* hydroxylated monoclinic HfO2(-111), with 2.3 terminal OH and 2.3 bridging OH per nm², V atom (in C6H14O3V; bonded to 3 O, and to 2 O of the surface) of the adsorbed product of the step O-H* + VO(OiPr)3 → O-VO(OiPr)2* + iPrOH, coverage 0.76 per nm²: PBEsol ΔSCF on r2SCAN+rVV10 geometries (remark: not checked against measurements; the product may have lower forms; less sure, as electrons probably drifted into a level that the hole pulls down; less sure for a transition metal in a compound) core-level V 2p3/2 binding-energy shift (relative to V bonded to 4 O in gaseous VO(OiPr)3) -0.38 eV